DFT results

We ran r2SCAN meta-GGA on Ti4GaC2As [P-6m2, no. 187] and found that its unit cell dimension a is 3.133 angstrom, its cell length c is 12.67 angstrom, its mass density is 5.553 g/cm^3, its average nearest-neighbor distance ⟨dNN⟩ is 2.280 angstrom and its smallest interatomic separation is 2.127 angstrom.

We ran HSE06 hybrid DFT on Cs5HF4 [I4/m] and found that its theoretical largest gap near EF is 4.388 eV and its theoretical energy gap between occupied and unoccupied states is 4.388 eV.

When a thin (100)-oriented layer of YTi2Ir2 (about 8 Å thick (on the ordered crystal's own axes), with Pt for the outermost Ir) is calculated with HSE06 hybrid DFT, the electronic density of states near the Fermi level (within about 0.2 eV) is 0.524 states/eV per atom, the spin polarisation near the Fermi level is 11.86 % and the largest local magnetic moment (spin contribution) is 0.965 μ_B.

We ran rVV10 on a 2D sheet of 4Hb-tantalum disulfide (2 layers) and found that its electronic density of states near the Fermi level (within about 0.2 eV) is 0.650 states/eV per atom.